Task: estimate the rev-vdW-DF2 result for atomic F adsorbed on Al-terminated Ni2Al3(10-11).
Answer: shortest F–Al bond length between adsorbate and surface 1.92 Å